{"compound": "Rb14Si4Te3F24", "space_group": "R3", "system": "(0001) surface", "method": "r2SCAN meta-GGA", "semi-local DFT ionization potential (IP) [eV]": 3.41, "semilocal electron affinity χ = E_vac − E_C [eV]": 0.45}
{"compound": "RbTi5O8", "space_group": "Cm", "method": "r2SCAN meta-GGA", "average volume per atom [Å³/atom]": 12.6}
{"compound": "Gd6WO12", "space_group": "R-3, rhombohedral", "system": "(0001) surface plane", "method": "r2SCAN meta-GGA", "γ_surf [J/m²]": 0.84}
{"compound": "Ba2ZrSe2S2", "space_group": "I4/mmm, tetragonal", "method": "vdW-DF3-opt2", "crystallographic density D_x [g/cm³]": 4.86, "energy above the lowest-energy combination of other phases [meV per atom]": -21}
{"compound": "Mn7As8", "space_group": "Fm-3m", "method": "r2SCAN meta-GGA", "crystallographic density D_x [g/cm³]": 5.92, "energy above the lowest-energy combination of other phases [meV per atom]": 88, "cohesive energy (E_coh) [eV/atom]": 3.37, "D(E_F) [per eV per atom]": 0.29}
{"compound": "KAlAs2S5", "space_group": "P1", "method": "r2SCAN meta-GGA", "K_0 [GPa]": 18}
{"compound": "Al2O3", "space_group": "P63/mmc, hexagonal", "method": "r2SCAN meta-GGA", "net magnetic moment μ [μ_B/atom]": 0.00}
{"compound": "MgCoO2", "space_group": "P4/m, tetragonal", "method": "r2SCAN+U", "net magnetic moment μ [μ_B/atom]": 0.00}
{"compound": "NaCd3O4", "space_group": "Cmmm, orthorhombic", "method": "r2SCAN meta-GGA", "largest atomic magnetic moment [Bohr magnetons]": 0.31, "μ_0M [T]": 0.11, "absolute DOS spin polarization at E_F [%]": 94, "FM stabilisation energy against the most favourable competing order [meV per magnetic atom]": 6}
{"compound": "In3Al3SiS8", "space_group": "P-1, triclinic", "method": "HSE06 hybrid DFT", "computed band gap E_g [eV]": 2.42}
{"compound": "HfO2", "space_group": "Pbcn, orthorhombic", "method": "HSE06 hybrid DFT", "net magnetic moment μ [μ_B/atom]": 0.00}
{"compound": "AgAl5S8", "space_group": "F-43m", "method": "the study of doping limits (r2SCAN+rVV10, against HSE06's band edges)", "VBM-referenced Fermi energy at the hole-doping limit [eV]": 0.81, "depth of the n-type pinning level below the bottom of the conduction band [eV]": 1.07, "lower of the n-type and p-type doping limits [eV]": 0.81}
{"compound": "Pt5Sn2", "space_group": "P4/mmm, tetragonal", "method": "r2SCAN with the RPA's correction", "mean formation energy of a set of vacancies (RPA-corrected) [eV]": 0.97}
{"compound": "V19S36", "space_group": "P1, triclinic", "method": "r2SCAN meta-GGA", "heat of formation [eV/atom]": -1.06}
{"compound": "SnGeF6", "space_group": "R-3, rhombohedral", "method": "r2SCAN meta-GGA", "crystallographic density D_x [g/cm³]": 4.11, "cohesive energy (E_coh) [eV/atom]": 4.00}
{"compound": "Ta3V2B12", "space_group": "P6/mmm, hexagonal", "method": "r2SCAN meta-GGA", "average volume per atom [Å³/atom]": 8.4}
{"compound": "CaNdTl2", "space_group": "P4/mmm, tetragonal", "method": "BEEF-vdW", "heat of formation [eV/atom]": -0.35}
{"compound": "NaGaGeO4", "space_group": "I-4, tetragonal", "method": "r2SCAN meta-GGA", "net magnetic moment μ [μ_B/atom]": 0.00}
{"compound": "Cs7CaTe5F23", "space_group": "P-1, triclinic", "method": "HSE06 hybrid DFT", "computed minimum vertical gap between the valence and conduction bands [eV]": 2.51}
{"compound": "Nd3SmPa4O16", "space_group": "P-4m2, tetragonal", "method": "r2SCAN meta-GGA", "average volume per atom [Å³/atom]": 13.6}
{"compound": "TaCoNi2", "space_group": "Cmcm", "method": "r2SCAN meta-GGA", "heat of formation [eV/atom]": -0.27}
{"compound": "zinc-blende CdSe", "space_group": "F-43m, cubic", "system": "(331) surface plane", "method": "r2SCAN+rVV10", "remark": "may be polar", "γ_surf [J/m²]": 0.64}
{"compound": "Si2ON2", "space_group": "Aea2, orthorhombic", "system": "(120) surface plane", "method": "r2SCAN meta-GGA", "γ_surf [J/m²]": 2.58}
{"compound": "TiMnFe2Ni4Sb4", "space_group": "P-42m, tetragonal", "method": "r2SCAN meta-GGA", "net magnetic moment μ [μ_B/atom]": 0.00}